lithium bismuthate (LiBiO3) in R-3c was studied in GGA-PBE (remark: doubtful: it includes the strain energy of another functional's geometry), where its formation energy equals -1.11 eV/atom.